Calculated properties

Q: What does r²SCAN give for ZrCu5/4H-SiC(000-1)?
A: The interface energy E_int is 1.56 J/m2.

Task: estimate the r2SCAN with HSE06 band edges result for the Cu3Ta–a-Al2O3 interface (remark: a learned potential made the glass; doubtful).
Answer: φ_Bp 4.349 eV

Task: estimate the r2SCAN+rVV10 with HSE06 band edges result for Ibam SiSe2(100) on Cmc21 Mg2PN3(100).
Answer: VBO (film relative to the substrate) -1.82 eV and CBO (film relative to the substrate) -4.31 eV

Q: What does r2SCAN+rVV10 give for Pnnm NiSb2(110) on F-43m ZnSe(110) (remark: this method failed a lab check: work of separation)?
A: The work of separation is 0.53 J/m2.

Task: estimate the r2SCAN with HSE06 band edges result for RhGa/F-terminated diamond(110) (remark: this method failed its lab check).
Answer: φ_Bn 0.88 eV and φ_Bp 4.42 eV

Task: estimate the r2SCAN+rVV10 result for cubic Co2MnSi(110) on cubic BaSnO3(110).
Answer: minimum distance across the interface d_min 1.84 Å and interface dipole potential 0.04 eV

Task: estimate the r2SCAN with HSE06 band edges result for CrB/AlGaN2(000-1) (remark: this method failed its lab check).
Answer: φ_Bn 1.22 eV and φ_Bp 2.96 eV

Task: estimate the r2SCAN+rVV10 result for rhombohedral Sr3P2O8(0001) on cubic GaP(110).
Answer: work of separation 0.27 J/m2, minimum distance across the interface d_min 3.23 Å and interface dipole potential -0.53 eV